Compound & System & Functional & Remark & Result \\
\hline
Te-doped tetragonal HfO$_2$ (P42/nmc) with 6.25% of the cation sites substituted & stress-free, one quasi-random Hf30Te2O64 cell & r²SCAN+rVV10 & the tetragonal cell is distorted, and is tetragonal only on average & mean net Bader charge of Te 2.48 e; mean net Bader charge of Hf 2.74 e; mean net Bader charge of O -1.36 e \\
non-polar orthorhombic (Pbcn) HfO2 with Te on 3.12% of the cation sites & stress-free, one quasi-random Hf31TeO64 cell & r²SCAN+rVV10 & - & mean net Bader charge of Te 2.50 e; mean net Bader charge of Hf 2.74 e; mean net Bader charge of O -1.37 e \\
polar orthorhombic (Pca21) HfO2 with Te on 12.5% of the cation sites & stress-free, one quasi-random Hf28Te4O64 cell & r²SCAN+rVV10 & - & mean net Bader charge of Te 2.48 e; mean net Bader charge of Hf 2.73 e; mean net Bader charge of O -1.35 e \\
P21/c monoclinic phase of ZrO$_2$ with Te dopants occupying 6.25% of cation sites & stress-free, one quasi-random Zr30Te2O64 cell & r²SCAN+rVV10 & - & mean net Bader charge of Te 2.49 e; mean net Bader charge of Zr 2.68 e; mean net Bader charge of O -1.34 e \\